r2SCAN+rVV10 predicts that the etch step (*O)3Si(CH3) + HF(g) + HF(g) → (*O)2SiF(CH3) + *OH + HF(g) (HF breaking the Si-O back bond, with a second HF as the proton's relay) on a-SiO₂ (4.1 Si-CH₃/nm²) (Si site with initial Si-O bond lengths of 1.62, 1.64 and 1.67 Å and Si-C of 1.85 Å, cleavage of the 1.62 Å bond, 1.45 nm² surface cell) (remark: not checked against measurements; a better way to the gas may need less; may include the release of crowding strain; one patch of a glass that a learned potential made; one site of one small amorphous model) has a desorption energy of the gaseous product of 0.40 eV.